Task: estimate the r²SCAN result for Ge1 Si3 W2 (Amm2) ((001) in-plane biaxial strain of +0.8%).
Answer: cell volume per atom 14 Å³/atom

Q: What does PET-OMat-S (machine-learned potential) give for a sheet of GaSe (+2.25% biaxial strain in its plane)?
A: The lowest optical phonon frequency at Γ (imaginary shown as negative) is 54.04 cm^-1.